Computed values

1. layered lithium niobite, neutral lithium on the niobium site, 32-atom simulation cell, with respect to the elemental phases: PBE (remark: doubtful: it includes the strain energy of another functional's geometry) formation energy 1.80 eV
2. WTiC₂ (space group R3̄m), neutral tungsten monovacancy, 28-atom simulation cell, with respect to the elemental phases: LDA (remark: doubtful: it includes the strain energy of another functional's geometry) formation energy 4.07 eV
3. boron nitride (space group Fmm2), neutral hydrogen at an interstitial site, 24-atom supercell, B-rich conditions: PET-OMat-S (machine-learned potential) (remark: doubtful: it includes the strain energy of another functional's geometry) formation energy 2.08 eV
4. Pt₃SSe₃Te₂ (space group P3m1), neutral platinum monovacancy (next to 6 Se), 36-atom simulation cell, with respect to the elemental phases: MACE-MPA-0 (machine-learned potential) (remark: doubtful: it includes the strain energy of another functional's geometry) formation energy 2.34 eV
5. chalcopyrite magnesium silicon arsenide, neutral lithium at an interstitial site, 32-atom simulation cell, with respect to the elemental phases: PBE+D4 (remark: doubtful: it includes the strain energy of another functional's geometry) formation energy 0.57 eV
6. MgCd₂ZnS₄ (space group Pm), neutral copper at an interstitial site, 32-atom simulation cell, with respect to the elemental phases: PBEsol formation energy 2.29 eV
7. NbMo3S7Se (space group P3m1), neutral Nb-on-Mo antisite (site 2 of 3), 36-atom cell, from the pure elements: rev-vdW-DF2 (remark: doubtful: it includes the strain energy of another functional's geometry) formation energy -0.65 eV
8. α-ThSi2-type LaSi2 (space group I41/amd), neutral Si interstitial, 30-atom cell, La-rich: r2SCAN+SOC (remark: doubtful: it includes the strain energy of another functional's geometry) formation energy 4.28 eV
9. InAl2BP4 (space group P3m1), neutral Al vacancy (site 2 of 2), 32-atom cell, from the pure elements: PBE+D3(BJ) (remark: doubtful: it includes the strain energy of another functional's geometry) formation energy 3.78 eV
10. palladium diselenide (space group Pbca), neutral selenium monovacancy, 24-atom supercell, Se-rich conditions: LDA (remark: doubtful: it includes the strain energy of another functional's geometry) formation energy 1.54 eV
11. Y₂ScAlO₆ (space group R3), neutral scandium on the yttrium site (site 2 of 2), 40-atom simulation cell, with respect to the elemental phases: SevenNet-l3i5 (machine-learned potential) formation energy 0.40 eV
12. AlGa₃AsP₃ (space group R3m), neutral gallium on the phosphorus site, 32-atom simulation cell, with respect to the elemental phases: r²SCAN (remark: doubtful: it includes the strain energy of another functional's geometry) formation energy 3.11 eV
13. CoNi₃Si₈ (space group Pm3̄m), neutral nickel monovacancy, 24-atom simulation cell, with respect to the elemental phases: PBE formation energy 2.51 eV
14. LaYAl₂O₆ (space group R32), neutral lanthanum monovacancy, 40-atom simulation cell, with respect to the elemental phases: SevenNet-0 (machine-learned potential) formation energy 11.85 eV
15. silicon(IV) oxide (space group C2), neutral silicon self-interstitial, 24-atom supercell, O-rich conditions: r²SCAN (remark: doubtful: it includes the strain energy of another functional's geometry) formation energy 12.22 eV
16. In₂GaP₂As (space group P3m1), neutral indium monovacancy (next to 3 As and 1 P), 24-atom simulation cell, with respect to the elemental phases: PBEsol (remark: doubtful) formation energy 2.76 eV